First-principles data

formula & symmetry & case & method & computed minimum direct energy gap [eV] \\
\hline
Si₂H₄O₂SSe & Pc, no. 7 & at the lattice parameters of Ge₂H₄O₂SSe & DSH & 5.747 \\